1. aqueous reaction of water with the SiBN model cluster Si(OH)<sub>3</sub>-NHBH<sub>2</sub> that breaks the Si–N bond, associative reaction in pure water with 3 more waters included explicitly: ωB97M-V/SMD//B3LYP-D4 (remark: this method missed its lab check) electronic energy of the reactant complex relative to the separated reactants -41.2 kJ/mol, electronic energy of the first transition state relative to the separated reactants (Si-O forms and 2 H transfers) 38.2 kJ/mol, electronic energy of the intermediate relative to the separated reactants (adduct) 27.8 kJ/mol, electronic energy of the second transition state relative to the separated reactants (Si-N breaks and H transfer) 58.5 kJ/mol, electronic energy of the product complex relative to the separated reactants -80.3 kJ/mol
2. reaction Ti(N(CH3)2)2Cl2(g) + 11/6 [AlCl3]2(g) + 9/2 H2(g) → Al3Ti(s) + 2/3 AlCl3(g) + 2 CH3NCH2(g) + 11 HCl(g): optB88-vdW//rev-vdW-DF2 (remark: this method missed its lab check, putting depositions too far uphill) electronic reaction energy 16.97 eV, reaction free energy with each gas at 1 bar (200 °C) 12.23 eV, reaction free energy with each gas at 1 bar (300 °C) 11.33 eV, reaction free energy with each gas at 1 bar (400 °C) 10.44 eV
3. gas-phase negative ion formation via e⁻ + GeH<sub>3</sub>I → GeH<sub>2</sub>I + H⁻: ωB97M-V//ωB97X-D3(BJ) (remark: not checked against measurements) thermochemical threshold energy at 0 K 2.64 eV
4. gaseous MoF5(OH), name: pentafluoro(hydroxo)molybdenum: binary-encounter-Bethe (BEB) theory on Hartree-Fock orbitals with an ωB97M-V threshold (remark: not checked against measurements; Hartree-Fock's electronic state may differ from DFT's) total electron-impact ionization cross section at 15 eV 0.0479 Å², total electron-impact ionization cross section at 20 eV 0.585 Å², total electron-impact ionization cross section at 30 eV 3.33 Å², total electron-impact ionization cross section at 50 eV 6.68 Å², total electron-impact ionization cross section at 70 eV 8.26 Å², total electron-impact ionization cross section at 100 eV 9.16 Å²
5. single Co adatom on θ-TaN(0001), with a full layer of NH in the places of the next N, not reacted with the substrate: RPBE (remark: the same calculation in r2SCAN+rVV10 missed its lab check; an idealized termination) binding energy against the free atom (positive if bound) 2.00 eV
6. bare (0001) face of ruthenium, MoO2Cl2 adsorbed on a full inhibitor layer of butanal (bound by butanal → C4H7O* + ½ H2; 3.8 per nm²), less one molecule per cell,, in-plane cell area 1.57 nm²: transition-state theory on optB88-vdW//r²SCAN+rVV10 (remark: not checked against measurements; with estimated vibrations) Arrhenius activation energy of molecular desorption (400 °C) 2.65 eV, log10 of the rate constant of molecular desorption in s⁻¹ (250 °C) -8.2, log10 of the rate constant of molecular desorption in s⁻¹ (400 °C) -2.4, log10 of the rate constant of molecular desorption in s⁻¹ (550 °C) 1.2
7. gas-phase dissociation ZrMeCl⁺ → ZrCl⁺ + CH3: ωB97M-V//ωB97X-D3(BJ) (remark: not checked against measurements) dissociation energy at 0 K 3.03 eV
8. Ir<sub>3</sub>LuB<sub>2</sub> (P6/mmm), r2SCAN-optimized geometry: r²SCAN + Boltzmann transport with a constant mean free path (remark: not checked against measurements) transverse orbital magnetoresistance Δρ/ρ (averaged over three axes, with field times mean free path at 100 T nm) 2.0 %, transverse orbital magnetoresistance Δρ/ρ (averaged over three axes, with field times mean free path at 1000 T nm) 47 %, longitudinal orbital magnetoresistance Δρ/ρ (averaged over three axes, with field times mean free path at 100 T nm) 0.88 %, longitudinal orbital magnetoresistance Δρ/ρ (averaged over three axes, with field times mean free path at 1000 T nm) 13 %
9. amorphous InGaZnO4 (cooled at 3 K/ps), O atom (bonded to 2 In and 1 Ga at 1.84 to 2.13 Å), defect-free, quenched sample 7: LAK on r²SCAN geometries (remark: such values missed their lab check; a learned potential made the glass) quadrupole coupling C_Q of ¹⁷O 4.71 MHz
10. tetragonal (P42/nmc) Hf0.5Zr0.5O2 with La on 3.12% of the cation sites, Gd on 3.12% of the cation sites and compensating vacancies on 1.56% of the O sites, stress-free, one quasi-random Hf15Zr15LaGdO63 cell: hybrid DFT (HSE06) (remark: not checked against measurements; the tetragonal cell is distorted, and is tetragonal only on average; 4f levels left out) calculated band gap (counting any defect levels) 5.7 eV
11. amorphous HfO<sub>2</sub> with 6.7 OH/nm², reaction O-H* + HfCp2Cl2 → O-Hf(C5H5)2Cl* + HCl (HfCp2Cl2 = dichlorobis(cyclopentadienyl)hafnium) at a full inhibitor layer of bis(dimethylamino)dimethylsilane (bound by SiMe2(NMe2)2 + H* → SiC4H12N* + C2H7N; 1.7 per nm²), less one molecule per cell,, surface cell area 1.19 nm², p = 10 Pa: transition-state theory on optB88-vdW//r²SCAN+rVV10 (remark: not checked against measurements; from a constrained structure, not a true saddle; one patch of a glass that a learned potential made; with estimated vibrations) log10 of the net rate per site in s⁻¹, ignoring competing reactions (150 °C) -3.4, log10 of the net rate per site in s⁻¹, ignoring competing reactions (250 °C) -0.4, log10 of the net rate per site in s⁻¹, ignoring competing reactions (350 °C) 0.0
12. oxygen vacancy in amorphous mixed In–Zn oxide, metal ratio In:Zn = 1:5, structure 1, 150 atoms per cell, E<sub>F</sub> = E<sub>C</sub>, μ = ½E(O<sub>2</sub>): DD-PBE0 (remark: a learned potential made the glass; not checked against measurements; corrected for the glass's own relaxation) lowest formation energy plus long-range migration barrier (charge +2) 3.62 eV